## Ca2Pd2Ag (C2/m, No. 12)
r²SCAN+D3(BJ) results
mean atomic volume: 21 Å3/atom